Simulation summary

[r2SCAN+rVV10] Rb3Ce2AcTe6 (C2/m): mean Bader charge (Rb) = 0.78 e, mean Bader charge (Ce) = 1.73 e, mean Bader charge (Ac) = 1.92 e, mean Bader charge (Te) = -1.29 e
[DFT (r2SCAN)] ordered Ni3Sn0.5Ge0.5 (P-6m2): resistivity times mean free path along worst axis = 19.9 ×10⁻¹⁶ Ω m²